{"formula": "gas-phase dissociation ZnMe(OAc)⁻ → Zn(OAc)⁻ (rearranged) + CH3", "xc": "ωB97M-V//ωB97X-D3(BJ)", "remark": "not checked against measurements; the ion is at best metastable", "fragmentation energy at 0 K [eV]": 1.32}
{"formula": "hydroxylated α-cristobalite SiO2(101) (single silanols, 4.9 OH/nm²)", "case": "O atom (in CH4InO; bonded to H and In; accepting an H bond from O) of the adsorbed product of the step O-InMe2* + H2O → O-InMe(OH)* + CH4 (earlier: InMe3 binds at O-H and loses Me as CH4), adsorbate coverage of 0.61 per nm²", "xc": "HSE06 ΔSCF on r²SCAN+rVV10 geometries", "remark": "its lab check passed, but had no case like this; the product may have lower forms", "O 1s binding energy (referenced to the vacuum level of the adsorbate-free surface, calibrated to one measured line) [eV]": 537.34, "O 1s chemical shift referenced to the substrate's own O 1s line [eV]": -0.61}